First-principles data

## Ta2NbW3 (Cmmm), (010) surface, 20.4 Å film
DFT-r2SCAN results
average nearest-neighbour interatomic distance: 2.767 Å
distance between the top and bottom atomic planes of the slab: 18.20 Å
shortest nearest-neighbor distance: 2.731 Å

## BaSr3Ni2H8 (Amm2)
vdW-DF3-opt2 results
electron band mass: 0.34 mₑ

## HRhS2 (Pmn21), atomically thin sheet, 1 layer
TM results
remark: doubtful
mh* (harmonic average over directions): 0.369 mₑ

## WFe5Al4 (P4/mmm), (1 1 0) face, 8.1 Å film
DFT-HSE06 results
electronic density of states near the Fermi level (within about 0.2 eV): 0.312 states/eV per atom
spin polarization near EF: -14.99 %
maximum site-projected spin moment: 2.957 μ_B

## InNbO4 (P2/c), Ag at the In position, 1 in 4
HISS results
computed largest energy gap near the Fermi level: 2.630 eV
computed ε(lowest unoccupied) − ε(highest occupied): 2.294 eV
total spin magnetic moment of the cell: 2 μ_B
maximum site-projected spin moment: 0.941 μ_B

## YFeF6 (C2/m), (100) surface, 13.1 Å film
DFT-PBEsol results
magnetization M: 0.62 Bohr magnetons per atom

## VNi14Si (P4/mmm), neutral Ni vacancy (site 4 of 5), 32-atom cell, from the pure elements
PET-OMat-S (machine-learned potential) results
ΔEf: 1.35 eV

## LiScIrSb (F-43m), (110) surface, 6.8 Å film
vdW-DF3-opt2 results
remark: doubtful: it includes the strain energy of another functional's geometry
surface energy: 1.23 J m⁻²

## RhPd4Ni4, (100)-oriented film, about 8 Å thick (on the ordered crystal's own axes), with Au for the outermost Ni
DFT-r2SCAN results
magnetization M: 0.46 Bohr magnetons per atom

## A15 Ta3Au (Pm-3n), As at the Au position, 1 in 8
DFT-r2SCAN results
electronic density of states near the Fermi level (within about 0.4 eV): 0.970 states/eV per atom

## TiAl3-type VPt3, (1 0 0) face, 7.7 Å film
DFT-r2SCAN results
remark: doubtful: it includes the strain energy of another functional's geometry
surface energy: 2.40 J m⁻²

## Ba2CuTeO6 (C2/m), neutral Te vacancy (site 1 of 2), 40-atom cell
N12 results
remark: doubtful: the moment doesn't fit the electron count, so bands are partly filled on this k-mesh
total spin magnetic moment of the cell: 1.891 μ_B
maximum site-projected spin moment: 0.480 μ_B